Computed values

Compound  Case  Functional  Distance from Sn to O (the 6 nearest O) [Å]  Stretching force constant between Sn and O (the 6 nearest O) [eV/Å²]
magnesium oxide (MgO)  Sn atom occupying a Mg lattice site, defect charge of +2  HSE06  2.06  8.5